Q: What does r2SCAN give for CaMnIrO6 in Fdd2?
A: The E_form is -1.8 eV per atom.